Simulation summary

Crystal; Symmetry; Functional; Remark; Result
CuAl3; P-3m1; HISS; doubtful: differences from other cells or methods may come from unequal k-meshes, smearings or other settings; N(E) within ~0.4 eV of EF 0.263 states/eV per atom
Ba3La6Co2Cu; P-31m; PBEsol; -; "N(E) within ~0.4 eV of EF 1.216 states/eV per atom; Hill shear modulus 7.87 GPa; E_Hill 20.95 GPa; ω_max(Γ) of the simulation cell 149.8 cm-1; isotropic Poisson ratio (VRH) 0.331; polycrystalline longitudinal sound velocity 2.364 km/s"